DFT results

intermetallic Lu2Ni2Al in Immm
functional: r2SCAN + Boltzmann transport
remark: this method missed its lab check
electron mean free path at 295 K, as ρλ over the phonon-limited resistivity (along a): 8.72 nm
electron mean free path at 295 K, as ρλ over the phonon-limited resistivity (along b): 6.27 nm
electron mean free path at 295 K, as ρλ over the phonon-limited resistivity (along c): 5.90 nm
current-weighted electron mean free path at 295 K (along a): 9.29 nm
current-weighted electron mean free path at 295 K (along b): 7.05 nm
current-weighted electron mean free path at 295 K (along c): 6.60 nm

yttrium cobalt silicide YCoSi2 in Cmcm
functional: PBEsol + Boltzmann transport
remark: the same calculation in r2SCAN missed its lab check
electron mean free path at 295 K, as ρλ over the phonon-limited resistivity (along a): 5.39 nm
electron mean free path at 295 K, as ρλ over the phonon-limited resistivity (along b): 4.45 nm
electron mean free path at 295 K, as ρλ over the phonon-limited resistivity (along c): 5.49 nm
current-weighted electron mean free path at 295 K (along a): 5.97 nm
current-weighted electron mean free path at 295 K (along b): 4.68 nm
current-weighted electron mean free path at 295 K (along c): 5.98 nm